First-principles data

AgInGeSe4 [I-4], at 300 K
functional: r2SCAN+rVV10
lattice thermal conductivity: 2.3 W/m·K
isotopically pure κ_ph: 2.3 W/m·K
lattice thermal conductivity at a grain size of 100 nm: 1.3 W/m·K
lattice heat diffusivity: 1.5 mm²/s
isochoric heat capacity Cv: 1.52 MJ/(m³ K)
specific-heat-weighted anharmonic phonon linewidth in percent of frequency: 1.9

BeZnGe2As4 [I-4], at 600 K
functional: r2SCAN
lattice thermal conductivity: 13 W/m·K
isotopically pure κ_ph: 13 W/m·K
lattice thermal conductivity at a grain size of 100 nm: 5.9 W/m·K
lattice heat diffusivity: 6.7 mm²/s
isochoric heat capacity Cv: 1.90 MJ/(m³ K)
specific-heat-weighted anharmonic phonon linewidth in percent of frequency: 1.3

monoclinic Ho₂NiB₄O₁₀ [P2₁/c], T/K = 300
functional: r2SCAN+U
lattice thermal conductivity: 10 W/m·K
isotopically pure κ_ph: 11 W/m·K
lattice thermal conductivity at a grain size of 100 nm: 5.3 W/m·K
lattice heat diffusivity: 3.8 mm²/s
isochoric heat capacity Cv: 2.73 MJ/(m³ K)
specific-heat-weighted anharmonic phonon linewidth in percent of frequency: 0.97

monoclinic LaNiTeO₆ [C2], T/K = 600
functional: r2SCAN+U
lattice thermal conductivity: 3.2 W/m·K
isotopically pure κ_ph: 3.2 W/m·K
lattice thermal conductivity at a grain size of 100 nm: 2.7 W/m·K
lattice heat diffusivity: 1.1 mm²/s
isochoric heat capacity Cv: 2.90 MJ/(m³ K)
specific-heat-weighted anharmonic phonon linewidth in percent of frequency: 3.3

EuTiO3Cl [C2/m], at 300 K
functional: r2SCAN
lattice thermal conductivity: 3.6 W/m·K
isotopically pure κ_ph: 3.7 W/m·K
lattice thermal conductivity at a grain size of 100 nm: 2.8 W/m·K
lattice heat diffusivity: 1.7 mm²/s
isochoric heat capacity Cv: 2.18 MJ/(m³ K)
specific-heat-weighted anharmonic phonon linewidth in percent of frequency: 2.9

rhombohedral Ge₂Se₃ [R3̄m], T/K = 300
functional: r2SCAN+rVV10
remark: metallic, and in good metals electrons carry most of the heat; the lattice part leaves out scattering by electrons, so may be too high
lattice thermal conductivity along the a axis: 3.9 W/m·K
lattice thermal conductivity along the b axis: 3.9 W/m·K
lattice thermal conductivity along the c axis: 0.79 W/m·K

monoclinic LiTa₃O₈ [C2/c], T/K = 300
functional: r2SCAN
lattice thermal conductivity along the a axis: 3.0 W/m·K
lattice thermal conductivity along the b axis: 2.9 W/m·K
lattice thermal conductivity along the c axis: 4.1 W/m·K

Sr6TeSe3S2 [C2/m], at 300 K
functional: r2SCAN+rVV10
lattice thermal conductivity: 5.0 W/m·K
isotopically pure κ_ph: 5.1 W/m·K
lattice thermal conductivity at a grain size of 100 nm: 3.2 W/m·K
lattice heat diffusivity: 3.8 mm²/s
isochoric heat capacity Cv: 1.31 MJ/(m³ K)
specific-heat-weighted anharmonic phonon linewidth in percent of frequency: 1.3

monoclinic KNdPdO₃ [C2/m], T/K = 300
functional: r2SCAN
lattice thermal conductivity: 4.2 W/m·K
isotopically pure κ_ph: 4.3 W/m·K
lattice thermal conductivity at a grain size of 100 nm: 2.8 W/m·K
lattice heat diffusivity: 1.9 mm²/s
isochoric heat capacity Cv: 2.25 MJ/(m³ K)
specific-heat-weighted anharmonic phonon linewidth in percent of frequency: 3.9

As2Te3O11 [P-1], at 300 K
functional: r2SCAN+rVV10
lattice thermal conductivity: 3.3 W/m·K
isotopically pure κ_ph: 3.3 W/m·K
lattice thermal conductivity at a grain size of 100 nm: 2.5 W/m·K
lattice heat diffusivity: 1.5 mm²/s
isochoric heat capacity Cv: 2.13 MJ/(m³ K)
specific-heat-weighted anharmonic phonon linewidth in percent of frequency: 2.4

double perovskite Sr₂GdRuO₆, T/K = 300
functional: r2SCAN
lattice thermal conductivity: 3.0 W/m·K
isotopically pure κ_ph: 3.0 W/m·K
lattice thermal conductivity at a grain size of 100 nm: 2.3 W/m·K
lattice heat diffusivity: 1.2 mm²/s
isochoric heat capacity Cv: 2.45 MJ/(m³ K)
specific-heat-weighted anharmonic phonon linewidth in percent of frequency: 3.0

monoclinic MnGa₂MoO₆ [C2/c], T/K = 600
functional: r2SCAN+U
lattice thermal conductivity along the a axis: 4.5 W/m·K
lattice thermal conductivity along the b axis: 4.7 W/m·K
lattice thermal conductivity along the c axis: 6.3 W/m·K

monoclinic CrSnO₄ [P2₁/c], T/K = 600
functional: r2SCAN+U
lattice thermal conductivity along the a axis: 6.9 W/m·K
lattice thermal conductivity along the b axis: 6.6 W/m·K
lattice thermal conductivity along the c axis: 7.7 W/m·K

monoclinic La₂AlCrO₆ [C2/m], T/K = 300
functional: r2SCAN+U
lattice thermal conductivity: 5.4 W/m·K
isotopically pure κ_ph: 5.4 W/m·K
lattice thermal conductivity at a grain size of 100 nm: 4.3 W/m·K
lattice heat diffusivity: 1.9 mm²/s
isochoric heat capacity Cv: 2.81 MJ/(m³ K)
specific-heat-weighted anharmonic phonon linewidth in percent of frequency: 2.7

tetragonal Ca₄BiPO [I4mm], T/K = 300
functional: r2SCAN
lattice thermal conductivity: 2.5 W/m·K
isotopically pure κ_ph: 2.5 W/m·K
lattice thermal conductivity at a grain size of 100 nm: 1.7 W/m·K
lattice heat diffusivity: 1.6 mm²/s
isochoric heat capacity Cv: 1.56 MJ/(m³ K)
specific-heat-weighted anharmonic phonon linewidth in percent of frequency: 4.5

monoclinic ZrMoO₄ [C2/m], T/K = 600
functional: r2SCAN+U
lattice thermal conductivity along the a axis: 7.4 W/m·K
lattice thermal conductivity along the b axis: 8.0 W/m·K
lattice thermal conductivity along the c axis: 13 W/m·K

trigonal MgAs₂O₆ [P3̄1m], T/K = 300
functional: r2SCAN
lattice thermal conductivity along the a axis: 25 W/m·K
lattice thermal conductivity along the b axis: 25 W/m·K
lattice thermal conductivity along the c axis: 9.4 W/m·K

BiCr3(BO3)4 [R32], at 600 K
functional: r2SCAN+U
lattice thermal conductivity along the a axis: 4.5 W/m·K
lattice thermal conductivity along the b axis: 4.5 W/m·K
lattice thermal conductivity along the c axis: 4.6 W/m·K

tetragonal MgMn₃Te₄ [P4̄m2], T/K = 300
functional: r2SCAN+rVV10
lattice thermal conductivity along the a axis: 7.7 W/m·K
lattice thermal conductivity along the b axis: 7.7 W/m·K
lattice thermal conductivity along the c axis: 8.6 W/m·K

LuMoO4 [C2/c], at 600 K
functional: r2SCAN+U
lattice thermal conductivity along the a axis: 3.5 W/m·K
lattice thermal conductivity along the b axis: 2.7 W/m·K
lattice thermal conductivity along the c axis: 3.4 W/m·K

monoclinic CaFeF₄ [C2/c], T/K = 300
functional: r2SCAN+U
lattice thermal conductivity: 2.9 W/m·K
isotopically pure κ_ph: 2.9 W/m·K
lattice thermal conductivity at a grain size of 100 nm: 2.5 W/m·K
lattice heat diffusivity: 1.0 mm²/s
isochoric heat capacity Cv: 2.81 MJ/(m³ K)
specific-heat-weighted anharmonic phonon linewidth in percent of frequency: 4.6

orthorhombic NiMoO₄ [Cmcm], T/K = 300
functional: r2SCAN+U
lattice thermal conductivity along the a axis: 11 W/m·K
lattice thermal conductivity along the b axis: 9.3 W/m·K
lattice thermal conductivity along the c axis: 8.6 W/m·K

hexagonal TlV₃O₆(SeO₃)₂ [P6₃], T/K = 300
functional: r2SCAN+rVV10
lattice thermal conductivity along the a axis: 1.4 W/m·K
lattice thermal conductivity along the b axis: 1.4 W/m·K
lattice thermal conductivity along the c axis: 0.56 W/m·K

tetragonal AgGaGeSe₄ [I4̄], T/K = 600
functional: r2SCAN+rVV10
lattice thermal conductivity along the a axis: 1.1 W/m·K
lattice thermal conductivity along the b axis: 1.1 W/m·K
lattice thermal conductivity along the c axis: 1.2 W/m·K